At the r2SCAN+rVV10 level, the reaction Hf(NMe2)4 → C8H23HfN4* + H* (by C-H scission; Hf(NMe2)4 = tetrakis(dimethylamido)hafnium) at a full inhibitor layer of (dimethylamino)dimethyl(3,3,3-trifluoropropyl)silane (bound by SiMe2(C2H4CF3)(NMe2) → SiC6H13NF3* + CH3*; 1.3 per nm²), less one molecule per cell, on bare W(110) slab (slab cell with a surface area of 1.48 nm²) (remark: not checked against measurements) shows an apparent barrier (transition state vs. separated reactants) of -2.55 eV, an E_a from the adsorbed state of 0.39 eV, a ΔE_TS, inhibited minus uninhibited surface, each at its best site of 1.07 eV and a reaction energy with the products still adsorbed, referenced to the separated reactants of -3.84 eV. According to optB88-vdW//r2SCAN+rVV10, the reaction [C4H9S]* + Ru(PhEt)(Et-chd) → [C4H9S]Ru(PhEt)* + Et-chd (Ru(PhEt)(Et-chd) = (1-ethyl-1,4-cyclohexadiene)(ethylbenzene)ruthenium) at a full inhibitor layer of butanethiol (bound by BuSH → C4H9S* + ½ H2; 6.1 per nm²) on bare Cu(111) (1.48 nm² cell) (remark: not checked against measurements; from a constrained structure, not a true saddle; its electronic state is in doubt) has an apparent barrier (transition state vs. separated reactants) of 7.01 eV and an E_a from the adsorbed state of 7.86 eV. According to r2SCAN+rVV10, the reaction O-H* + HfCl4 → O-HfCl3* + HCl at a full inhibitor layer of butyl(dimethylamino)dimethylsilane (bound by SiMe2(nBu)(NMe2) + H* → SiC6H15* + C2H7N; 2.5 per nm²) on amorphous HfO2 with 6.7 OH per nm² (1.19 nm² cell) (remark: not checked against measurements; one patch of a glass that a learned potential made; the top may be a constrained point on the way into the layer) has an apparent barrier (transition state vs. separated reactants) of 0.91 eV and a ΔE_TS, inhibited minus uninhibited surface, each at its best site of 2.56 eV. At the r2SCAN+rVV10 level, the reaction [C5HF6O2]* + Mo(CO)6 → [C5HF6O2]Mo(CO)5* + CO at a full inhibitor layer of hexafluoroacetylacetone (enol) (bound by Hhfac → C5HO2F6* + ½ H2; 2.8 per nm²) on pristine (100) surface of TiN (slab cell with a surface area of 1.78 nm²) (remark: not checked against measurements; from a constrained structure, not a true saddle) shows an apparent barrier (transition state vs. separated reactants) of 4.12 eV. According to r2SCAN+rVV10, the reaction GaCl3 → GaCl2* + Cl* at a full inhibitor layer of aniline (bound by aniline + OH* → C6H6N* + H2O; 4.5 per nm²), less one molecule per cell, on non-crystalline Al2O3 with 7.2 surface OH groups per square nanometer (slab cell with a surface area of 1.11 nm²) (remark: not checked against measurements; one patch of a glass that a learned potential made; the slab has a lower form; the top may be a constrained point on the way into the layer) has an apparent barrier (transition state vs. separated reactants) of -0.96 eV and a ΔE_TS, inhibited minus uninhibited surface, each at its best site of 0.86 eV. According to rev-vdW-DF2//r2SCAN+rVV10, the reaction Mo(MeCp)(CO)2(NO) → Mo(MeCp)(CO)(NO)* + CO (Mo(MeCp)(CO)2(NO) = dicarbonyl(methylcyclopentadienyl)(nitrosyl)molybdenum) at a full inhibitor layer of bis(dimethylamino)dimethylsilane (bound by SiMe2(NMe2)2 + H* → SiC4H12N* + C2H7N; 2.1 per nm²), less one molecule per cell, on non-crystalline SiO2 with 4.1 surface OH groups per square nanometer (slab cell with a surface area of 1.45 nm²) (remark: not checked against measurements; one patch of a glass that a learned potential made; the reference layer relaxed to a lower form; the slab has a lower form) has an apparent barrier (transition state vs. separated reactants) of 1.48 eV, an E_a from the adsorbed state of 2.14 eV, a ΔE_TS, inhibited minus uninhibited surface, each at its best site of 0.58 eV, a reaction energy with the products still adsorbed, referenced to the separated reactants of 1.45 eV and a reaction energy including product desorption, relative to the separated reactants of 1.39 eV. At the rev-vdW-DF2//r2SCAN+rVV10 level, the reaction [C2H3O2]* + Ta(NMe2)5 → NMe2* + [C2H3O2]Ta(NMe2)4* (Ta(NMe2)5 = pentakis(dimethylamido)tantalum) at a full inhibitor layer of acetic acid (bound by AcOH → C2H3O2* + ½ H2; 5.2 per nm²) on bare cubic TaN(100), distorted (1.54 nm² cell) (remark: not checked against measurements; a structure isn't fully relaxed; from a constrained structure, not a true saddle; the ideal slab's distortion is peculiar to this cell) shows an apparent barrier (transition state vs. separated reactants) of 3.94 eV. At the r2SCAN+rVV10 level, the reaction [C6H13S]* + MoCl5 → Cl* + [C6H13S]MoCl4* at a full inhibitor layer of hexanethiol (bound by HexSH → C6H13S* + ½ H2; 5.9 per nm²), less one molecule per cell, on bare Mo(110) slab (slab cell with a surface area of 1.54 nm²) (remark: not checked against measurements; the reference layer relaxed to a lower form; the top may be a constrained point on the way into the layer) shows an apparent barrier (transition state vs. separated reactants) of -0.91 eV.